| formula | space group | theory | remark | result | expt. |
|---|---|---|---|---|---|
| film of cubic CdS(110) on SiSe₂(010) | - | r²SCAN+rVV10 | - | ideal work of separation (W_sep) 0.174 J m-2; minimum distance across the interface d_min 3.29 Å; interface dipole (ID) 0.390 eV | - |
| orthorhombic ZrNi₃Be₂ intermetallic | #65 | DFT-LDA | - | bulk elastic modulus 192 GPa | - |
| TiN(100)/CdF₂(110), fit 2 | - | r²SCAN+rVV10 with HSE06 band edges | this method failed a lab check: a barrier's change between two metals on one substrate | n-type barrier height 0.0308 eV; p-type barrier height 5.19 eV | - |
| Si₂N₂O(010)/Si(111) stack | - | r²SCAN+rVV10 with HSE06 band edges | - | valence band step from Si to Si₂N₂O -2.42 eV; conduction band step from Si to Si₂N₂O 3.12 eV | - |
| P3121 BeF2(10-10) on Pnma ScAlO3(100), fit 2 | - | r²SCAN+rVV10 with HSE06 band edges | - | valence band step from ScAlO₃ to BeF₂ -3.13 eV; conduction band step from ScAlO₃ to BeF₂ 1.40 eV | - |
| film of BaF₂(110) on YNiSb(110) | - | r²SCAN+rVV10 | - | ideal work of separation (W_sep) 1.06 J m-2; minimum distance across the interface d_min 2.18 Å; interface dipole (ID) -1.21 eV | - |
| orthorhombic TaOs₄Al₃ intermetallic | #51 | r²SCAN | - | volume per atom 14.3 Å3/atom | - |
| P-31m Li2ZrF6(10-10) on P42/mnm TiO2(100) | - | r²SCAN+rVV10 | - | ideal work of separation (W_sep) 0.309 J m-2; minimum distance across the interface d_min 1.98 Å; interface dipole (ID) -0.101 eV | - |
| monoclinic Ga₂O₃(100)/cubic CuI(110) stack, fit 2 | - | r²SCAN+rVV10 with HSE06 band edges | - | valence band step from CuI to Ga₂O₃ -2.98 eV; conduction band step from CuI to Ga₂O₃ -1.36 eV | the interface of CuI with Ga2O3 (β): valence band offset 0.25 eV (in size, XPS); the interface of Ga2O3 with CuI: conduction band offset 1.25 eV (in size, XPS Kraut method) |
| TiTe₂(0001)/ScCl₃(0001) | - | r²SCAN+rVV10 with HSE06 band edges | this method failed a lab check: a barrier's change between two metals on one substrate | n-type barrier height 1.10 eV; p-type barrier height 4.05 eV | - |
| film of Ru(101̄0) on rhombohedral CuAlO₂(011̄2) | - | r²SCAN+rVV10 | - | minimum distance across the interface d_min 2.16 Å; interface dipole (ID) 0.496 eV | - |
| film of LaScO₃(100) on rhombohedral BaTiO₃(112̄0) | - | r²SCAN+rVV10 | - | ideal work of separation (W_sep) 2.77 J m-2; minimum distance across the interface d_min 2.00 Å; interface dipole (ID) -0.0647 eV | - |
| Im-3m W(110) on P63/mmc Os(10-11), fit 4 | - | r²SCAN+rVV10 | - | ideal work of separation (W_sep) 7.12 J m-2; minimum distance across the interface d_min 2.48 Å; work function of W minus that of Os -0.579 eV | - |
| film of RbI(110) on RhF₃(011̄2) | - | r²SCAN+rVV10 | - | ideal work of separation (W_sep) 0.880 J m-2; minimum distance across the interface d_min 2.64 Å; interface dipole (ID) -2.62 eV | - |
| hexagonal zirconium tantalum nitride ZrTaN₂ | #194 | r²SCAN | - | enthalpy of formation -1.51 eV atom⁻¹ | - |
| DyNi2Si | R-3m | r²SCAN | 4f moments left out | net magnetization 0.00 Bohr magnetons per atom | - |